At the DFT-r2SCAN level, Al on Hf's site next to a vacancy of O in monoclinic HfO2 (P21/c) shows an E_bind (energy cost of separating the pair) for Al_Hf^0 + V_O^2+ → (Al_Hf-V_O)^2+ of 0.89 eV, an E_bind (energy cost of separating the pair) for Al_Hf^- + V_O^2+ → (Al_Hf-V_O)^+ of 1.21 eV, an E_bind (energy cost of separating the pair) for Al_Hf^- + V_O^+ → (Al_Hf-V_O)^0 of 0.58 eV, an E_bind (energy cost of separating the pair) for Al_Hf^- + V_O^0 → (Al_Hf-V_O)^- of 0.05 eV and an E_bind (energy cost of separating the pair) for Al_Hf^- + V_O^- → (Al_Hf-V_O)^2- of -0.22 eV. At the DFT-r2SCAN level, Ga on Zr's site next to Sc on Zr's site in monoclinic ZrO2 (P21/c) shows an E_bind (energy cost of separating the pair) for Ga_Zr^- + Sc_Zr^- → (Ga_Zr-Sc_Zr)^2- of -0.10 eV. At the DFT-HSE06 level, C on O's site next to Hf on Si's site in alpha-quartz SiO2 (P3221) (remark: C_O–Hf_Si(+2) may not be converged; the host may rearrange around C_O–Hf_Si(+2)) shows an E_bind (energy cost of separating the pair) for C_O^2+ + Hf_Si^0 → (C_O-Hf_Si)^2+ of 1.14 eV.